Computed values

We ran r2SCAN shifted to the HSE06 gap on Li6CaAmO6 (#163) and found that its no(589 nm) is 1.84 and its refractive index at 589 nm for light polarized along c is 1.91. We ran r2SCAN shifted to the HSE06 gap on Ca4TiN4 (#2) and found that its refractive index for 589 nm light polarised at an angle of 9° to the b-axis is 2.49, its refractive index (589 nm, 27° from c) is 2.51 and its real part of the refractive index at 589 nm with the electric field 21° off the a axis is 2.57. We ran r2SCAN+rVV10 shifted to the HSE06 gap on C15H19AgBrN3O (#2) and found that its real part of the refractive index at 589 nm with the electric field 44° off the a axis is 1.73, its refractive index (589 nm, 41° from c) is 1.77 and its refractive index for 589 nm light polarised at an angle of 46° to the b-axis is 1.82. When VO2F (#1) is calculated with r2SCAN shifted to the HSE06 gap, the refractive index for 589 nm light polarised at an angle of 41° to the b-axis is 2.15, the real part of the refractive index at 589 nm with the electric field 3° off the a axis is 2.34 and the refractive index (589 nm, 28° from c) is 2.63. Experiment gives Cs2Co(SO4)2·6H2O (P21/c) a refractive index of 1.5132 (at 589 nm, greatest principal value, 298 K). We ran r2SCAN+U shifted to the HSE06 gap on Tutton salt Cs2Co(SO4)2·6H2O and found that its real part of the refractive index at 589 nm with the electric field 29° off the a axis is 1.53, its refractive index along the b axis at 589 nm is 1.54 and its refractive index (589 nm, 12° from c) is 1.54. We ran r2SCAN+rVV10 shifted to the HSE06 gap on aleksite (PbBi2Te2S2) and found that its no(589 nm) is 5.95 and its refractive index at 589 nm for light polarized along c is 4.76. We ran r2SCAN+U shifted to the HSE06 gap on ZnCrF5 (#14) and found that its refractive index (589 nm, 5° from c) is 1.54, its refractive index at 589 nm nearly normal to the bc plane is 1.56 and its refractive index along the b axis at 589 nm is 1.57. When Ba3VO5 (P4/ncc) is calculated with r2SCAN+U shifted to the HSE06 gap, the no(589 nm) is 1.96 and the refractive index at 589 nm for light polarized along c is 1.99. We ran r2SCAN+rVV10 shifted to the HSE06 gap on LaMnInSe3 (#62) and found that its real part of the refractive index for E ∥ a at 589 nm is 3.47, its refractive index along the b axis at 589 nm is 3.46 and its refractive index at 589 nm for light polarized along c is 3.72. When K4TlLa3S8 (#166) is calculated with r2SCAN+rVV10 shifted to the HSE06 gap, the no(589 nm) is 2.52 and the refractive index at 589 nm for light polarized along c is 2.33. When Na2AgAsSe4 (#82) is calculated with r2SCAN+rVV10 shifted to the HSE06 gap, the no(589 nm) is 3.69 and the refractive index at 589 nm for light polarized along c is 2.95. When Ca2ZnP2 (P21/c) is calculated with r2SCAN shifted to the HSE06 gap, the refractive index (589 nm, 28° from c) is 3.31, the real part of the refractive index at 589 nm with the electric field 32° off the a axis is 3.36 and the refractive index along the b axis at 589 nm is 3.41.